sigma-5 (310)[001] symmetric tilt grain boundary in fcc Al with Ni impurity, one impurity atom per 1.01 nm²
functional: r²SCAN
remark: only its sign was checked against measurements; may depend on the cell's size
change in Griffith work of interfacial separation per solute atom (Rice-Wang, negative if embrittling), solute at the energetically preferred site on either fracture surface: 0.77 eV
change in work of separation per unit area (solute at its most stable site on either fracture surface): 0.12 J m⁻²

Mn at the Σ7 (321)[-111] symmetric tilt grain boundary in bcc Mo, one solute atom per 0.93 nm²
functional: r²SCAN
remark: only its sign was checked against measurements
change in Griffith work of interfacial separation per solute atom (Rice-Wang, negative if embrittling), solute at the energetically preferred site on either fracture surface: -0.34 eV
change in work of separation per unit area (solute at its most stable site on either fracture surface): -0.06 J m⁻²